Relaxed structures from a DFT study of CH2CNH adsorbed on Al/Cu-terminated η2-CuAl(001) (axes b < c < a)

They can include metastable forms and reference structures, such as a clean host or a free molecule. Learned potentials proposed many of the starting structures, and made any amorphous part.

A slab (Al60C2Cu55H3N), relaxed in rev-vdW-DF2 with the first 80 atoms held:
121
Lattice="11.861 0 0 -5.7262 10.3872 0 0 0 27.5" pbc="T T F"
Al 3.222 1.439 6
Cu 5.719 1.651 6.026
Al -0.295 3.516 6
Cu 2.202 3.728 6.026
Al 8.048 5.594 6
Cu -1.315 5.806 6.026
Al 4.531 7.671 6
Cu 7.028 7.883 6.026
Al 1.013 9.749 6
Cu 3.511 9.961 6.026
Al 8.217 1.863 6.053
Al 4.699 3.94 6.053
Al 1.182 6.018 6.053
Al -2.335 8.095 6.053
Al 6.008 10.173 6.053
Cu 1.074 1.818 7.314
Cu 9.417 3.895 7.314
Cu 5.9 5.973 7.314
Cu 2.382 8.05 7.314
Cu -1.135 10.128 7.314
Cu 10.333 1.429 7.399
Cu 6.815 3.507 7.399
Cu 3.298 5.584 7.399
Cu -0.219 7.662 7.399
Cu -3.737 9.739 7.399
Al 5.745 1.694 8.638
Al 2.228 3.772 8.638
Al -1.29 5.849 8.638
Al 7.054 7.926 8.638
Al 3.536 10.004 8.638
Al 2.954 0.985 8.86
Al -0.563 3.063 8.86
Al 7.78 5.14 8.86
Al 4.263 7.217 8.86
Al 0.745 9.295 8.86
Al 0.163 0.276 9.083
Al 8.507 2.353 9.083
Al 4.989 4.431 9.083
Al 1.472 6.508 9.083
Al -2.046 8.586 9.083
Cu 7.436 0.541 10.321
Cu 3.919 2.618 10.321
Cu 0.401 4.696 10.321
Cu -3.116 6.773 10.321
Cu 5.227 8.851 10.321
Cu 4.834 0.152 10.406
Cu 1.317 2.229 10.406
Cu -2.201 4.307 10.406
Cu 6.143 6.384 10.406
Cu 2.625 8.462 10.406
Al 9.552 0.107 11.668
Cu 0.189 0.319 11.694
Al 2.686 0.531 11.72
Al 6.035 2.185 11.668
Cu 8.532 2.397 11.694
Al -0.832 2.608 11.72
Al 2.517 4.262 11.668
Cu 5.015 4.474 11.694
Al 7.512 4.686 11.72
Al -1 6.34 11.668
Cu 1.497 6.551 11.694
Al 3.995 6.763 11.72
Al -4.518 8.417 11.668
Cu -2.02 8.629 11.694
Al 0.477 8.841 11.72
Cu 7.404 0.486 12.982
Cu 3.886 2.564 12.982
Cu 0.369 4.641 12.982
Cu -3.148 6.718 12.982
Cu 5.195 8.796 12.982
Cu 4.802 0.097 13.067
Cu 1.284 2.175 13.067
Cu -2.233 4.252 13.067
Cu 6.111 6.33 13.067
Cu 2.593 8.407 13.067
Al 0.214 0.362 14.305
Al 8.557 2.44 14.305
Al 5.04 4.517 14.305
Al 1.523 6.595 14.305
Al -1.995 8.672 14.305
Al 5.796 1.767 14.531
Al 2.264 3.833 14.529
Al -1.248 5.928 14.531
Al 7.109 7.941 14.564
Al 3.513 10.056 14.578
Al 2.985 1.036 14.74
Al -0.533 3.115 14.739
Al 4.265 7.212 14.663
Al 7.841 5.173 14.762
Al 0.741 9.363 14.763
Cu 5.441 9.221 15.939
Cu 10.281 1.287 16.015
Cu -3.836 9.62 16.023
Cu 6.728 3.385 16.08
Cu 3.208 5.43 16.057
Cu -0.282 7.524 16.084
Cu 7.736 0.979 16.238
Cu 4.17 3.052 16.183
Cu 0.659 5.12 16.181
Cu -2.865 7.241 16.223
Al 8.93 3.074 17.104
Al 5.433 5.218 17.103
Al 1.941 7.265 17.117
Cu 4.351 7.379 17.103
Al -1.625 9.297 17.118
Cu 3.019 1.108 17.241
Cu -0.484 3.171 17.241
Al 5.515 1.301 17.297
Al 1.941 3.284 17.26
Cu 7.855 5.358 17.274
Al -1.52 5.454 17.3
Cu 0.891 9.462 17.273
Al 0.468 0.774 17.457
Al 6.874 7.767 17.531
Al 3.485 9.733 17.588
C 5.83 9.955 18.931
N 6.412 8.759 19.133
C 4.515 10.233 19.428
H 9.981 0.904 19.566
H 5.924 8.187 19.841
H 4.12 9.576 20.221

A slab (Al60C2Cu55H3N), relaxed in rev-vdW-DF2 with the first 80 atoms held:
121
Lattice="11.861 0 0 -5.7262 10.3872 0 0 0 27.5" pbc="T T F"
Al 3.222 1.439 6
Cu 5.719 1.651 6.026
Al -0.295 3.516 6
Cu 2.202 3.728 6.026
Al 8.048 5.594 6
Cu -1.315 5.806 6.026
Al 4.531 7.671 6
Cu 7.028 7.883 6.026
Al 1.013 9.749 6
Cu 3.511 9.961 6.026
Al 8.217 1.863 6.053
Al 4.699 3.94 6.053
Al 1.182 6.018 6.053
Al -2.335 8.095 6.053
Al 6.008 10.173 6.053
Cu 1.074 1.818 7.314
Cu 9.417 3.895 7.314
Cu 5.9 5.973 7.314
Cu 2.382 8.05 7.314
Cu -1.135 10.128 7.314
Cu 10.333 1.429 7.399
Cu 6.815 3.507 7.399
Cu 3.298 5.584 7.399
Cu -0.219 7.662 7.399
Cu -3.737 9.739 7.399
Al 5.745 1.694 8.638
Al 2.228 3.772 8.638
Al -1.29 5.849 8.638
Al 7.054 7.926 8.638
Al 3.536 10.004 8.638
Al 2.954 0.985 8.86
Al -0.563 3.063 8.86
Al 7.78 5.14 8.86
Al 4.263 7.217 8.86
Al 0.745 9.295 8.86
Al 0.163 0.276 9.083
Al 8.507 2.353 9.083
Al 4.989 4.431 9.083
Al 1.472 6.508 9.083
Al -2.046 8.586 9.083
Cu 7.436 0.541 10.321
Cu 3.919 2.618 10.321
Cu 0.401 4.696 10.321
Cu -3.116 6.773 10.321
Cu 5.227 8.851 10.321
Cu 4.834 0.152 10.406
Cu 1.317 2.229 10.406
Cu -2.201 4.307 10.406
Cu 6.143 6.384 10.406
Cu 2.625 8.462 10.406
Al 9.552 0.107 11.668
Cu 0.189 0.319 11.694
Al 2.686 0.531 11.72
Al 6.035 2.185 11.668
Cu 8.532 2.397 11.694
Al -0.832 2.608 11.72
Al 2.517 4.262 11.668
Cu 5.015 4.474 11.694
Al 7.512 4.686 11.72
Al -1 6.34 11.668
Cu 1.497 6.551 11.694
Al 3.995 6.763 11.72
Al -4.518 8.417 11.668
Cu -2.02 8.629 11.694
Al 0.477 8.841 11.72
Cu 7.404 0.486 12.982
Cu 3.886 2.564 12.982
Cu 0.369 4.641 12.982
Cu -3.148 6.718 12.982
Cu 5.195 8.796 12.982
Cu 4.802 0.097 13.067
Cu 1.284 2.175 13.067
Cu -2.233 4.252 13.067
Cu 6.111 6.33 13.067
Cu 2.593 8.407 13.067
Al 0.214 0.362 14.305
Al 8.557 2.44 14.305
Al 5.04 4.517 14.305
Al 1.523 6.595 14.305
Al -1.995 8.672 14.305
Al 5.786 1.762 14.539
Al 2.27 3.845 14.525
Al 3.582 10.077 14.528
Al -1.241 5.878 14.56
Al 7.05 7.984 14.563
Al -0.505 3.094 14.748
Al 4.257 7.282 14.738
Al 2.987 1.03 14.762
Al 7.803 5.175 14.781
Al 0.776 9.348 14.756
Cu -2.892 7.158 15.994
Cu 10.252 1.3 16.066
Cu 6.738 3.368 16.078
Cu 3.22 5.449 16.057
Cu -0.304 7.521 16.06
Cu -3.816 9.582 16.091
Cu 7.706 0.983 16.186
Cu 4.178 3.066 16.182
Cu 0.665 5.155 16.205
Cu 5.506 9.303 16.203
Al 0.587 1.01 17.116
Al 8.956 3.111 17.119
Al 5.435 5.198 17.087
Al 1.914 7.237 17.108
Al -1.613 9.308 17.085
Cu 4.388 7.383 17.232
Cu 3.048 1.147 17.265
Al 5.524 1.318 17.311
Cu -0.475 3.247 17.252
Al 1.995 3.399 17.307
Cu 7.861 5.29 17.316
Cu 0.844 9.451 17.264
Al 3.326 9.62 17.311
Al -1.441 5.539 17.495
Al 6.897 7.67 17.531
C -3.418 6.321 18.929
N -2.093 6.357 19.083
C 7.553 7.291 19.499
H 6.586 6.899 19.842
H -1.705 7.026 19.763
H -3.884 8.057 20.168

A slab (Al60C2Cu55H3N), relaxed in rev-vdW-DF2 with the first 80 atoms held:
121
Lattice="11.861 0 0 -5.7262 10.3872 0 0 0 27.5" pbc="T T F"
Al 3.222 1.439 6
Cu 5.719 1.651 6.026
Al -0.295 3.516 6
Cu 2.202 3.728 6.026
Al 8.048 5.594 6
Cu -1.315 5.806 6.026
Al 4.531 7.671 6
Cu 7.028 7.883 6.026
Al 1.013 9.749 6
Cu 3.511 9.961 6.026
Al 8.217 1.863 6.053
Al 4.699 3.94 6.053
Al 1.182 6.018 6.053
Al -2.335 8.095 6.053
Al 6.008 10.173 6.053
Cu 1.074 1.818 7.314
Cu 9.417 3.895 7.314
Cu 5.9 5.973 7.314
Cu 2.382 8.05 7.314
Cu -1.135 10.128 7.314
Cu 10.333 1.429 7.399
Cu 6.815 3.507 7.399
Cu 3.298 5.584 7.399
Cu -0.219 7.662 7.399
Cu -3.737 9.739 7.399
Al 5.745 1.694 8.638
Al 2.228 3.772 8.638
Al -1.29 5.849 8.638
Al 7.054 7.926 8.638
Al 3.536 10.004 8.638
Al 2.954 0.985 8.86
Al -0.563 3.063 8.86
Al 7.78 5.14 8.86
Al 4.263 7.217 8.86
Al 0.745 9.295 8.86
Al 0.163 0.276 9.083
Al 8.507 2.353 9.083
Al 4.989 4.431 9.083
Al 1.472 6.508 9.083
Al -2.046 8.586 9.083
Cu 7.436 0.541 10.321
Cu 3.919 2.618 10.321
Cu 0.401 4.696 10.321
Cu -3.116 6.773 10.321
Cu 5.227 8.851 10.321
Cu 4.834 0.152 10.406
Cu 1.317 2.229 10.406
Cu -2.201 4.307 10.406
Cu 6.143 6.384 10.406
Cu 2.625 8.462 10.406
Al 9.552 0.107 11.668
Cu 0.189 0.319 11.694
Al 2.686 0.531 11.72
Al 6.035 2.185 11.668
Cu 8.532 2.397 11.694
Al -0.832 2.608 11.72
Al 2.517 4.262 11.668
Cu 5.015 4.474 11.694
Al 7.512 4.686 11.72
Al -1 6.34 11.668
Cu 1.497 6.551 11.694
Al 3.995 6.763 11.72
Al -4.518 8.417 11.668
Cu -2.02 8.629 11.694
Al 0.477 8.841 11.72
Cu 7.404 0.486 12.982
Cu 3.886 2.564 12.982
Cu 0.369 4.641 12.982
Cu -3.148 6.718 12.982
Cu 5.195 8.796 12.982
Cu 4.802 0.097 13.067
Cu 1.284 2.175 13.067
Cu -2.233 4.252 13.067
Cu 6.111 6.33 13.067
Cu 2.593 8.407 13.067
Al 0.214 0.362 14.305
Al 8.557 2.44 14.305
Al 5.04 4.517 14.305
Al 1.523 6.595 14.305
Al -1.995 8.672 14.305
Al 5.787 1.778 14.53
Al 2.261 3.833 14.544
Al -1.244 5.915 14.526
Al 7.141 7.937 14.518
Al 3.498 10.085 14.54
Al 2.998 1.054 14.743
Al 4.25 7.213 14.749
Al -0.533 3.103 14.77
Al 7.844 5.182 14.779
Al 0.722 9.365 14.755
Cu 5.406 9.16 15.796
Cu -3.8 9.617 15.944
Cu 10.283 1.24 16.079
Cu 6.72 3.393 16.092
Cu 3.21 5.425 16.099
Cu -0.303 7.512 16.064
Cu 7.694 1.009 16.219
Cu 4.156 3.035 16.196
Cu 0.654 5.091 16.204
Cu -2.853 7.236 16.233
Al 8.923 3.077 17.113
Al 5.425 5.189 17.136
Al 1.912 7.266 17.058
Al -1.623 9.29 17.117
Cu 2.972 1.079 17.263
Al 5.483 1.282 17.304
Cu -0.477 3.102 17.294
Al 1.943 3.271 17.286
Al -1.52 5.425 17.296
Cu 7.845 5.385 17.301
Cu 4.382 7.367 17.305
Cu 0.883 9.451 17.264
Al 0.445 0.577 17.44
Al 6.876 7.843 17.419
Al 3.389 9.747 17.433
N 6.166 9.379 18.662
C 4.743 9.013 18.76
C 4.406 7.943 19.565
H 6.583 9.406 19.604
H 3.36 7.727 19.791
H 5.156 7.407 20.162

A slab (Al60C2Cu55H3N), relaxed in rev-vdW-DF2 with the first 80 atoms held:
121
Lattice="11.861 0 0 -5.7262 10.3872 0 0 0 27.5" pbc="T T F"
Al 3.222 1.439 6
Cu 5.719 1.651 6.026
Al -0.295 3.516 6
Cu 2.202 3.728 6.026
Al 8.048 5.594 6
Cu -1.315 5.806 6.026
Al 4.531 7.671 6
Cu 7.028 7.883 6.026
Al 1.013 9.749 6
Cu 3.511 9.961 6.026
Al 8.217 1.863 6.053
Al 4.699 3.94 6.053
Al 1.182 6.018 6.053
Al -2.335 8.095 6.053
Al 6.008 10.173 6.053
Cu 1.074 1.818 7.314
Cu 9.417 3.895 7.314
Cu 5.9 5.973 7.314
Cu 2.382 8.05 7.314
Cu -1.135 10.128 7.314
Cu 10.333 1.429 7.399
Cu 6.815 3.507 7.399
Cu 3.298 5.584 7.399
Cu -0.219 7.662 7.399
Cu -3.737 9.739 7.399
Al 5.745 1.694 8.638
Al 2.228 3.772 8.638
Al -1.29 5.849 8.638
Al 7.054 7.926 8.638
Al 3.536 10.004 8.638
Al 2.954 0.985 8.86
Al -0.563 3.063 8.86
Al 7.78 5.14 8.86
Al 4.263 7.217 8.86
Al 0.745 9.295 8.86
Al 0.163 0.276 9.083
Al 8.507 2.353 9.083
Al 4.989 4.431 9.083
Al 1.472 6.508 9.083
Al -2.046 8.586 9.083
Cu 7.436 0.541 10.321
Cu 3.919 2.618 10.321
Cu 0.401 4.696 10.321
Cu -3.116 6.773 10.321
Cu 5.227 8.851 10.321
Cu 4.834 0.152 10.406
Cu 1.317 2.229 10.406
Cu -2.201 4.307 10.406
Cu 6.143 6.384 10.406
Cu 2.625 8.462 10.406
Al 9.552 0.107 11.668
Cu 0.189 0.319 11.694
Al 2.686 0.531 11.72
Al 6.035 2.185 11.668
Cu 8.532 2.397 11.694
Al -0.832 2.608 11.72
Al 2.517 4.262 11.668
Cu 5.015 4.474 11.694
Al 7.512 4.686 11.72
Al -1 6.34 11.668
Cu 1.497 6.551 11.694
Al 3.995 6.763 11.72
Al -4.518 8.417 11.668
Cu -2.02 8.629 11.694
Al 0.477 8.841 11.72
Cu 7.404 0.486 12.982
Cu 3.886 2.564 12.982
Cu 0.369 4.641 12.982
Cu -3.148 6.718 12.982
Cu 5.195 8.796 12.982
Cu 4.802 0.097 13.067
Cu 1.284 2.175 13.067
Cu -2.233 4.252 13.067
Cu 6.111 6.33 13.067
Cu 2.593 8.407 13.067
Al 0.214 0.362 14.305
Al 8.557 2.44 14.305
Al 5.04 4.517 14.305
Al 1.523 6.595 14.305
Al -1.995 8.672 14.305
Al 5.794 1.762 14.518
Al 2.289 3.857 14.503
Al -1.246 5.922 14.536
Al 7.104 7.99 14.517
Al 3.528 10.037 14.575
Al 2.974 1.04 14.749
Al 7.82 5.18 14.747
Al 4.306 7.233 14.734
Al 0.739 9.36 14.757
Al -0.473 3.16 14.878
Cu 10.284 1.312 15.921
Cu 6.709 3.378 16.051
Cu 3.2 5.45 16.08
Cu -0.277 7.523 16.086
Cu 5.446 9.261 16.065
Cu -3.828 9.595 16.065
Cu 7.727 0.971 16.192
Cu 4.163 3.042 16.163
Cu 0.654 5.128 16.233
Cu -2.852 7.213 16.171
Al 8.924 3.078 17.031
Al 5.4 5.158 17.115
Al 1.938 7.28 17.148
Al -1.606 9.304 17.105
Al 1.919 3.257 17.183
Cu 7.859 5.31 17.245
Cu 4.362 7.397 17.234
Cu 3.009 1.108 17.262
Al 5.519 1.306 17.292
Al -1.523 5.472 17.332
Al 6.82 7.583 17.291
Cu 0.898 9.472 17.269
Al 0.489 0.753 17.417
Cu -0.545 3.184 17.521
Al 3.466 9.765 17.593
C 11.079 1.033 18.967
N 9.918 0.343 19.069
C -0.589 2.296 19.571
H 9.262 0.74 19.757
H 0.429 2.6 19.828
H -1.368 2.709 20.229
